Calculated properties

formula; symmetry; system; functional; remark; formation energy [eV]
Al₂Ga₂NP₃; R3m, rhombohedral; neutral vacant P site (Va_P) (next to 3 Al and 1 Ga), 32-atom supercell, referenced to the pure elements; PBEsol; -; 3.13
lanthanum titanium antimonide LaTiSb₂; P4/nmm, tetragonal; neutral vacant La site (Va_La), 32-atom supercell, referenced to the pure elements; r2SCAN+SOC; doubtful: it includes the strain energy of another functional's geometry; 3.96
cadmium tin sulfide Cd₄SnS₅; I4/mmm, tetragonal; neutral vacant S site (Va_S) (next to 2 Cd and 4 Sn), 50-atom supercell, referenced to the pure elements; PBEsol; -; 1.25
ordered Sn₀.₅Ge₀.₅; P6̄m2, hexagonal; neutral vacant Ge site (Va_Ge) (site 2 of 3), 36-site supercell, μ_Ge at the Ge-rich limit; r²SCAN; doubtful; 1.81
Ni3Cu3S8; R-3m; neutral Ni interstitial, 28-atom cell, from the pure elements; PET-OMat-S (machine-learned potential); -; -0.12
Nb2Co3Cu; R-3m; neutral Co vacancy, 24-atom cell, from the pure elements; HSE06; doubtful: it includes the strain energy of another functional's geometry; -6.86
platinum lead silicide Pt₅PbSi; P4/mmm, tetragonal; neutral Pt-on-Si antisite (Pt_Si), 28-atom supercell, referenced to the pure elements; PBEsol; -; 4.24
ordered AlP₀.₂₅As₀.₂₅Sb₀.₅; I4̄, tetragonal; neutral vacant As site (Va_As), 40-atom supercell, referenced to the pure elements; LDA; doubtful: it includes the strain energy of another functional's geometry; 3.97
Pt₂SnSSe₅; P3m1, trigonal; neutral vacant Se site (Va_Se) (site 3 of 5), 36-atom supercell, referenced to the pure elements; LDA; doubtful: it includes the strain energy of another functional's geometry; 1.34
zirconium gold nitride Zr₄AuN₃; P6₃/mmc, hexagonal; neutral vacant Au site (Va_Au), 48-atom supercell, referenced to the pure elements; r²SCAN; -; 1.99
K2LaRuO6; Fm-3m; neutral K vacancy, 30-atom cell, from the pure elements; SevenNet-0 (machine-learned potential); -; 3.82
Al₂GaCuIr₂Ti₃; Amm2, orthorhombic; neutral Ti-on-Ir antisite (Ti_Ir), 27-atom supercell, referenced to the pure elements; PBEsol; -; 2.52